Simulation summary

compound, space group, case, theory, result
trigonal ReS3SeW, "P3m1, trigonal", -, HSE06+D3(BJ), lowest q = 0 optical phonon frequency ν_opt (minus sign if imaginary) 31.87 cm^-1
NiAs-type AsTi, -, +3% shear strain between [11-20] and [1-100], HSE12s, D(E) averaged from about 0.2 eV below to about 0.2 eV above EF 0.576 states/eV per atom; average vF 3.150 10⁵ m/s